Computed values

crystal & space group & theory & result \\
\hline
Fe-Ni-Pt compound FeNi$_5$Pt$_6$ & #71 & r²SCAN with spin–orbit coupling & magneto-crystalline anisotropy energy density K$_{MCA}$ 0.78 MJ/m³; magnetocrystalline anisotropy energy 0.13 meV per magnetic atom; magnetocrystalline anisotropy field μ₀H_A 2.6 T; hardness parameter κ 1.33; theoretical maximum energy product 110 kJ/m³ \\
Mn-Cu-Au compound MnCuAu$_4$ & #12 & r²SCAN with spin–orbit coupling & magneto-crystalline anisotropy energy density K$_{MCA}$ 0.83 MJ/m³; magnetocrystalline anisotropy energy 0.50 meV per magnetic atom \\
Zr-Mn-Pd compound Zr$_4$MnPd & #124 & r²SCAN with spin–orbit coupling & magneto-crystalline anisotropy energy density K$_{MCA}$ -0.35 MJ/m³; magnetocrystalline anisotropy energy -0.26 meV per magnetic atom \\
cesium copper vanadium chloride (CsCuVCl$_6$) & #5 & r²SCAN with spin–orbit coupling & magneto-crystalline anisotropy energy density K$_{MCA}$ 0.016 MJ/m³; magnetocrystalline anisotropy energy 0.013 meV per magnetic atom \\
Fe2ZrGe & Fm-3m & r²SCAN with spin–orbit coupling & magneto-crystalline anisotropy energy density K$_{MCA}$ 0.60 MJ/m³; magnetocrystalline anisotropy energy 0.11 meV per magnetic atom \\
Ba-Ni-Cu compound BaNi$_3$Cu$_2$ & #191 & r²SCAN with spin–orbit coupling & magneto-crystalline anisotropy energy density K$_{MCA}$ -0.35 MJ/m³; magnetocrystalline anisotropy energy -0.067 meV per magnetic atom \\
SrFePdP & P4/nmm & r²SCAN with spin–orbit coupling & magneto-crystalline anisotropy energy density K$_{MCA}$ 0.13 MJ/m³; magnetocrystalline anisotropy energy 0.063 meV per magnetic atom \\
V$_2$OF$_4$ & #15 & r²SCAN with spin–orbit coupling & magneto-crystalline anisotropy energy density K$_{MCA}$ 0.065 MJ/m³; magnetocrystalline anisotropy energy 0.017 meV per magnetic atom \\
Fe-Ni-Rh compound Fe$_3$NiRh$_4$ & #47 & r²SCAN with spin–orbit coupling & magneto-crystalline anisotropy energy density K$_{MCA}$ 0.18 MJ/m³; magnetocrystalline anisotropy energy 0.029 meV per magnetic atom; magnetocrystalline anisotropy field μ₀H_A 0.27 T; hardness parameter κ 0.28; theoretical maximum energy product 296 kJ/m³ \\
Ta-Co-Ni-Ga compound TaCoNiGa & #216 & r²SCAN with spin–orbit coupling & magneto-crystalline anisotropy energy density K$_{MCA}$ 1.26 MJ/m³; magnetocrystalline anisotropy energy 0.41 meV per magnetic atom \\
calcium ruthenium oxide (Ca$_2$Ru$_2$O$_7$) & #227 & r²SCAN with spin–orbit coupling & magneto-crystalline anisotropy energy density K$_{MCA}$ 0.22 MJ/m³; magnetocrystalline anisotropy energy 0.090 meV per magnetic atom \\
Rh-Pt-Zn compound Rh$_2$Pt$_8$Zn & #12 & r²SCAN with spin–orbit coupling & magneto-crystalline anisotropy energy density K$_{MCA}$ 0.35 MJ/m³; magnetocrystalline anisotropy energy 0.18 meV per magnetic atom \\
Sr-Sc-Ni compound SrScNi$_{10}$ & #47 & r²SCAN with spin–orbit coupling & magneto-crystalline anisotropy energy density K$_{MCA}$ 0.60 MJ/m³; magnetocrystalline anisotropy energy 0.060 meV per magnetic atom; magnetocrystalline anisotropy field μ₀H_A 4.8 T; hardness parameter κ 2.77; theoretical maximum energy product 19 kJ/m³ \\
tantalum vanadium antimonide (TaV$_2$Sb) & #40 & r²SCAN with spin–orbit coupling & magneto-crystalline anisotropy energy density K$_{MCA}$ 0.036 MJ/m³; magnetocrystalline anisotropy energy 0.015 meV per magnetic atom \\
Zr-V-Ni-Ru compound Zr$_4$V$_4$Ni$_3$Ru & #38 & r²SCAN with spin–orbit coupling & magneto-crystalline anisotropy energy density K$_{MCA}$ 0.042 MJ/m³; magnetocrystalline anisotropy energy 0.025 meV per magnetic atom \\
Co$_2$SbTe & #187 & r²SCAN with spin–orbit coupling & magneto-crystalline anisotropy energy density K$_{MCA}$ 0.40 MJ/m³; magnetocrystalline anisotropy energy 0.090 meV per magnetic atom; magnetocrystalline anisotropy field μ₀H_A 2.3 T; hardness parameter κ 1.64; theoretical maximum energy product 37 kJ/m³ \\